At the PBEsol ΔSCF on r2SCAN+rVV10 geometries level, a surface Hf atom (bonded to 5 O and N, and to N of the adsorbate; 1.2 Å below the adsorbate-free surface's top heavy atom) beside intact adsorbed N2H4 on aminated monoclinic HfO2(001) slab with 3.8 NH2 and 3.8 OH per nm², both in bridge sites (surface concentration Γ = 0.95 nm⁻²) (remark: its lab check passed, but had no case like this; the surface is metastable, as it has a lower form; its calibration, in a metal, may not carry over; less sure for a transition metal in a compound) shows a Hf 4f7/2 binding energy (referenced to the vacuum level of the adsorbate-free surface, calibrated to one measured line) of 20.23 eV.